Computed values

At the r2SCAN-L level, rhombohedral AlCsC$_{2}$O$_{6}$ (#148) shows a cell volume per atom of 13.1 Å^3/atom. According to DFT (r2SCAN), VIr2Zn (P4/mmm) (+1% biaxial strain in the (001) plane) has an out-of-plane strain ε$_{⊥}$ for the (001) orientation of -1.310 %. According to DFT (PBEsol), tetragonal Pd$_{4}$Ag$_{4}$Ge (#139) has a cell volume per atom of 15.5 Å^3/atom. According to DFT (PBEsol), orthorhombic Ni$_{2}$LaCaSi$_{4}$ (#38) (+3% equibiaxial strain in (100), other strain components zero) has an electronic density of states near the Fermi level (within about 0.2 eV) of 0.435 states/eV per atom, an elastic strain energy of 21.92 meV/atom and a ⟨σ$_{∥}$⟩ (tension positive) of 6.438 GPa. According to PET-OMAD-S (machine-learned potential), orthorhombic AlScSrTeSe$_{3}$ (#39) has a lowest zone-center optical phonon frequency (negative if imaginary) of 48.44 cm-1. According to DFT (r2SCAN), tetragonal Al$_{2}$InN$_{3}$ (#119) ((001)-plane biaxial strain: +0.5%) has a computed lowest direct band-gap energy E$_{dir}$ of 2.215 eV. At the DFT (r2SCAN) level, monoclinic PdNi$_{3}$W (#8) shows an electronic density of states near the Fermi level (within about 0.4 eV) of 0.890 states/eV per atom, a highest Gamma-point phonon wavenumber of the calculated cell of 258.2 cm-1 and an energy relative to the composition-weighted average of WPd$_{4}$ and WNi$_{4}$ in their I4/m forms of 44.29 meV/atom. According to Hartree-Fock, Ga2Al5As2Sb5 (R3m) (-1.2% uniaxial strain along [0001]) has a cell volume per atom of 28.2 Å^3/atom. According to r2SCAN+rVV10, hexagonal MgGeTe$_{2}$ (#186) has a lowest zone-center optical phonon frequency (negative if imaginary) of 10.01 cm-1. According to MACE-MPA-0+D3(BJ) (machine-learned potential), rhombohedral ZrMgN$_{2}$ (#166) ((0001)-plane biaxial strain: +2%) has an elastic strain energy of 13.02 meV/atom and a ⟨σ$_{∥}$⟩ (tension positive) of 8.934 GPa. According to DFT (PBEsol), tetragonal In$_{2}$Cu$_{5}$Au (#139) has an elastic tensor component C$_{33}$ of 151.3 GPa, an elastic tensor component C$_{44}$ of 67.71 GPa, a Poisson's ratio from the Hill-averaged bulk and shear moduli of 0.364, a v$_{L}$ (polycrystal) of 4.202 km s⁻¹, a transverse acoustic velocity v$_{T}$ in polycrystalline form of 1.943 km s⁻¹ and a Debye temperature derived from elastic moduli of 267.8 K. In the lab, Ag2O (Pn-3m) shows a density of 7.14 g/cm³ (298 K). At the DFT (r2SCAN) level, Ag2O (Pnma) shows a density ρ of 8.901 g/cm^3, an average nearest-neighbor distance of 2.311 angstrom, a unit-cell edge length a of 6.984 angstrom, a lattice parameter b of 3.075 angstrom, a c lattice constant of 8.051 angstrom and a mean first-shell distance at the Ag site of 2.453 angstrom. According to DFT-LDA, monoclinic CdCu$_{2}$SiS$_{2}$Te$_{2}$ (#5) has an orientationally averaged effective hole mass (harmonic average) of 0.215 m_e, a G$_{VRH}$ of 27.96 GPa, a polycrystalline Young's modulus (Hill) of 74.38 GPa, a Poisson's ratio from the Hill-averaged bulk and shear moduli of 0.330 and a v$_{L}$ (polycrystal) of 4.489 km s⁻¹. At the PET-MAD-S 1.6 (machine-learned potential) level, orthorhombic AuSb (#63) shows a cell volume per atom of 25.2 Å^3/atom. According to DFT (r2SCAN), tetragonal AgPd$_{3}$ (#139) has an electronic density of states near the Fermi level (within about 0.2 eV) of 1.292 states/eV per atom, an average Fermi velocity of 2.527 10⁵ m/s, a free-carrier plasma energy averaged over all directions of 4.853 eV, a ħω_p,ab of 5.265 eV, a ρ$_{0λ}$ averaged over transport directions of 8.475 10⁻¹⁶ Ω m² and a basal-plane ρλ of 7.721 10⁻¹⁶ Ω m². According to r2SCAN+SOC, Y3N2 (P-3m1) has a computed band gap E$_{g}$ of 0.00 eV.